Task: estimate the DFT-LDA result for MoPt (P2₁/m).
Answer: density of states within about 0.2 eV of the Fermi energy 0.868 states/eV per atom